Calculated properties

| formula | system | method | remark | relaxation energy in charge state +1, from the equilibrium geometry of charge state 0 [eV] | Huang-Rhys parameter for charge state +1, from the relaxed geometry of charge state 0 | effective phonon frequency ħΩ for charge state +1 in the +1/0 configuration coordinate diagram [meV] | relaxation energy in charge state 0, from the equilibrium geometry of charge state +1 [eV] | Huang-Rhys parameter for charge state 0, from the relaxed geometry of charge state +1 | effective phonon frequency ħΩ for charge state 0 in the +1/0 configuration coordinate diagram [meV] |
|---|---|---|---|---|---|---|---|---|---|
| α-GaN | As_N–N_i center, total spin moment of 0 μB in the +1 charge state and 1 μB in the 0 charge state, with a metastable structure in the +1 charge state | DD-r2SCAN | the pair isn't bound at some charges; such values missed their lab check | 0.46 | 8.9 | 44 | 0.49 | 9.2 | 46 |